- RbLiZnSe2 in I-4m2: optB86b-vdW atomic volume 24.1 Å³ per atom
- Tl₂HgTe₂ in P2₁/m: SG4 heat of formation -0.08 eV/atom
- niobium disulfide (NbS₂) in R3̄m, at 0.5 GPa: HSE06+D3(BJ) atomic volume 18.2 Å³ per atom
- Sn2Pb3Se2Te3 in R3m: HSE06 computed smallest valence-to-conduction band gap at the same k-point 0.616 eV
- HfMoC in Fmmm: HSE06 computed band-gap energy 0.00 eV
- RbInSe in Cmcm, -1% uniaxial strain along [010]: r²SCANh computed band-gap energy 0.54 eV
- Na₂TeI₆ in P3̄1m: optB88-vdW (remark: without LO-TO splitting) top zone-centre optical mode 181 1/cm
- B1 magnesium selenide, -1.5% uniaxial strain along [111]: PBEsol direction-averaged lattice contribution to the thermal conductivity at room temperature 11.62 W m-1 K-1, in-plane (⊥ c) lattice thermal conductivity at room temperature 11.39 W m-1 K-1, lattice thermal conductivity parallel to c (300 K) 12.08 W m-1 K-1, average lattice thermal conductivity of the isotopically pure crystal at room temperature 11.98 W m-1 K-1
- GaPOS₃ in P1, -1.2% uniaxial strain along [001]: r²SCAN+rVV10 atomic volume 20.2 Å³ per atom
- potassium bismuth sulfide (KBiS₂) in R3m: PBEsol+D3(BJ) heat of formation -0.95 eV/atom
- L12 TiPt3 in Pm-3m, +2% uniaxial strain along [111]: r²SCAN (remark: without LO-TO splitting) top zone-centre optical mode 177 1/cm
- RuCoNiAl₃ in P4mm, -2% biaxial strain in the (001) plane: HSE06 atomic volume 11.8 Å³ per atom
- delafossite PdCoO₂ in R3̄m, +1.5% uniaxial strain along [1-100], other dimensions held: r²SCAN average nearest-neighbor distance ⟨dNN⟩ 1.925 angstrom, shortest Pd–neighbor distance in the first coordination shell 2.004 angstrom, longest Pd–X distance (X = first-shell neighbor) 2.004 angstrom
- Ti₈Al₂BiSb in P1̄: revTPSS (remark: doubtful: it includes the strain energy of another functional's geometry) formation energy referenced to the C2/m phases of Ti₄AlSb and Ti₄AlBi 1.872 meV per atom
- CsBr₂ in C2/m: HSE06 computed band-gap energy 3.10 eV
- AcAgOSe in P4/nmm: LDA (remark: doubtful) static dielectric constant 19.0